r²SCAN+rVV10 gives the reaction O-[C3H9Si]* + RuCpEt(CO)2 → O-Ru(C5H5)(CO)2* + [C3H9Si]Et (RuCpEt(CO)2 = dicarbonyl(cyclopentadienyl)(ethyl)ruthenium) at a full inhibitor layer of (dimethylamino)trimethylsilane (bound by SiMe3(NMe2) + H* → SiC3H9* + C2H7N; 0.7 per nm²) on methylated amorphous SiO2 with 2.8 Si-CH3/nm² and 1.4 OH/nm² (model of SiOCH) (in-plane cell area 1.45 nm²) (remark: a spectator ligand has slipped on or left its metal; one patch of a glass that a learned potential made; the slab may have a lower form) a Bader partial charge on the reacting O atom in the transition-state structure of -1.61 e, a Bader partial charge on the reacting Si atom in the transition-state structure of 2.89 e, a Bader partial charge on the reacting Ru atom in the transition-state structure of 0.92 e and a Bader partial charge on the reacting C atom in the transition-state structure of -0.26 e.